Computed values

formula & space group & theory & a-axis length [Å] & cell length c [Å] & ρ [g/cm³] & average distance from each atom to its closest neighbor [Å] \\
\hline
ZnCdCa2S4 & P4/mmm & DFT-PBE & 5.544 & 5.550 & 3.759 & 2.772 \\